First-principles data

We ran GFN1-xTB (tight binding) on rhombohedral Ga5AlP2As4 (R3, No. 146) (+2.4% [1-100] uniaxial strain) and found that its V/N is 23.3 Å3/atom.
We ran MACE-MPA-0 (machine-learned potential) on orthorhombic HfSn2 (Cmcm, No. 63) and found that its V/N is 22.6 Å3/atom.
When W2TiCr3 (Amm2) is calculated with HSE, the V/N is 13.5 Å3/atom.
We ran r²SCAN on Cr3Si-type Mo3Sn (-0.8% (110) biaxial strain) and found that its V/N is 16.4 Å3/atom.
When SrAu2AgZn2 (C2/m) is calculated with r²SCAN, the V/N is 20.6 Å3/atom.
We ran HSE on Rb2InBiCl6 (R3) and found that its V/N is 36.4 Å3/atom.
We ran OFR2 on MoZn2Al (P4/mmm) and found that its V/N is 14.1 Å3/atom.
We ran HSEsol on tetragonal Li2Be2PSb (P4mm, No. 99) and found that its V/N is 15.1 Å3/atom.
When rhombohedral Sr2P (R-3m, No. 166) is calculated with DFT-LDA, the V/N is 39.2 Å3/atom.
When orthorhombic TiRuIrPt (Pmmm, No. 47) is calculated with MACE-MPA-0 (machine-learned potential), the V/N is 14.8 Å3/atom.
We ran GGA-PBEsol on orthorhombic BaSr3Co2Pd2N2 (Fmmm, No. 69) (+1% (010) biaxial strain) and found that its V/N is 20.5 Å3/atom.
We ran r²SCAN on tetragonal CuAuIn2Te4 (I-4, No. 82) and found that its V/N is 31.8 Å3/atom.